Simulation summary

r2SCAN+rVV10 with HSE06 band edges run on PbTiO3(100) (P4mm)/BaZrO3(110) (Pm-3m) finished: ΔE_v (PbTiO3 relative to BaZrO3) = 0.652 eV, ΔE_c (PbTiO3 relative to BaZrO3) = -1.17 eV
r2SCAN+rVV10 with HSE06 band edges run on Pnma GdAlO3(001) on Pm-3m Rb3AuO(110) (remark: 4f levels left out) finished: ΔE_v (GdAlO3 relative to Rb3AuO) = -1.30 eV, ΔE_c (GdAlO3 relative to Rb3AuO) = 4.56 eV
r2SCAN+rVV10 with HSE06 band edges run on Ba2OTe(001) (P4/nmm)/TaON(100) (P21/c) finished: ΔE_v (Ba2OTe relative to TaON) = 2.06 eV, ΔE_c (Ba2OTe relative to TaON) = 1.40 eV
r2SCAN+rVV10 with HSE06 band edges run on ZnO(10-10) (P63mc)/4H SiC(11-20) finished: ΔE_v (ZnO relative to SiC) = -1.78 eV, ΔE_c (ZnO relative to SiC) = -2.40 eV
r2SCAN+rVV10 with HSE06 band edges run on Ge2Sb2Te5(0001) (P-3m1)/CaMg2N2(0001) (P-3m1) finished: ΔE_v (Ge2Sb2Te5 relative to CaMg2N2) = 0.141 eV, ΔE_c (Ge2Sb2Te5 relative to CaMg2N2) = -2.83 eV
r2SCAN+rVV10 with HSE06 band edges run on HfSe2(0001) (P-3m1)/SiS2(110) (Ibam), lattice match 2 finished: ΔE_v (HfSe2 relative to SiS2) = 0.975 eV, ΔE_c (HfSe2 relative to SiS2) = -1.90 eV
r2SCAN+rVV10 with HSE06 band edges run on Bi2Al4O9(001) (Pbam)/AgCl(100) (Fm-3m) finished: ΔE_v (Bi2Al4O9 relative to AgCl) = -0.527 eV, ΔE_c (Bi2Al4O9 relative to AgCl) = 0.974 eV
r2SCAN+rVV10 with HSE06 band edges run on KI(110) (Fm-3m)/In2O3(110) (Ia-3) finished: ΔE_v (KI relative to In2O3) = 0.567 eV, ΔE_c (KI relative to In2O3) = 2.68 eV
r2SCAN+rVV10 with HSE06 band edges run on Lu2O3(110) (Ia-3)/Cu3TaTe4(110) (P-43m) finished: ΔE_v (Lu2O3 relative to Cu3TaTe4) = -2.12 eV, ΔE_c (Lu2O3 relative to Cu3TaTe4) = 1.97 eV
r2SCAN+rVV10 with HSE06 band edges run on SrMg2Bi2(0001) (P-3m1)/GaAs(111)A (F-43m), lattice match 2 finished: ΔE_v (SrMg2Bi2 relative to GaAs) = 0.629 eV, ΔE_c (SrMg2Bi2 relative to GaAs) = -0.112 eV
r2SCAN+rVV10 with HSE06 band edges run on CaB2O4(001) (Pbcn)/BAs(110) (F-43m) finished: ΔE_v (CaB2O4 relative to BAs) = -3.65 eV, ΔE_c (CaB2O4 relative to BAs) = 1.82 eV
r2SCAN+rVV10 with HSE06 band edges run on Bi2OS2(001) (P4/nmm)/As2Te3(100) (C2/m) finished: ΔE_v (Bi2OS2 relative to As2Te3) = -0.535 eV, ΔE_c (Bi2OS2 relative to As2Te3) = -0.261 eV